Calculated properties

Calculations on the (11-20) surface of In5N2As3 [R3m] (5.9 Å film) with GGA-PBEsol yield a surface energy per unit area of 0.49 J/m^2.